Calculations on the reaction Zr-O + NH3 → Zr-NH2 + H-O of one molecule with one Zr-O bond in amorphous Zr2Al2O7 (at one 2.03 Å bond picked for a low transition state and for a low product, with the attacked Zr bonded to 7 O, and the leaving O to 1 Al and 2 Zr at angles of 104° and 129° to the bond) with transition-state theory on r²SCAN+rVV10 (remark: not checked against measurements; a learned potential made the glass; other bonds change too; may be several orders of magnitude too high; the search is unsure in glasses with a metal; the attacked bond doesn't fully break; no tunnelling or back reaction) yield a lg r at 25 °C (reaction frequency r per bond in s⁻¹, gas uptake equilibrated at 1 bar) of -14.3.
Calculations on the reaction TiCp2* → Ti(cyclo[CCHCHCHCH])(Cp)* + H* on Si-terminated TiSi(210) (axes b < c < a) with RPBE//rev-vdW-DF2 (remark: this method puts whole depositions too far uphill; the surface itself rearranges; an adsorbate's ring lies on the surface, and has nearly left its metal) yield a Δ_rE for separately adsorbed species of -0.15 eV.
Calculations on CH3OH* → CH3* + OH* on the Mo(110) surface with 2.3 (EtCp) nm⁻² preadsorbed (supercell area of 1.75 nm²) with rev-vdW-DF2 yield a TS C···O distance (bond cleavage) of 2.02 angstrom, an absolute value of the transition-state imaginary frequency, frozen slab of 335 1/cm, a net atomic Bader charges summed over the adsorbate in the transition state of -0.46 e and a change in forward activation energy on including zero-point energy of -0.12 eV.
With r2SCAN, we obtain for the substitutional Si-Si pair on Ru sites in hexagonal Ru (elemental ruthenium) in P63/mmc, no. 194 (96-site supercell, pair separation 5.02 Å, ideal site separation 5.06 Å, 1 common host neighbor) (remark: this method missed its lab check on indium's pairs in Cu and Ag; the interaction reaches far, so further shells and periodic images may matter) a pair binding energy (positive when binding is favorable) of 0.089 eV.